Calculated properties

Ni2PdSn (space group P63/mmc, hexagonal) / HSEsol / theoretical band gap Eg: 0.0 eV
InAsS4 (space group I-4), on the lattice of InPS4 / r²SCAN / theoretical band gap Eg: 2.1 eV
SrPdZnAl2 (space group I4mm, tetragonal) / HSE06 / theoretical band gap Eg: 0.0 eV
Zn4La (space group I4/mmm, tetragonal) / r²SCAN / theoretical band gap Eg: 0.0 eV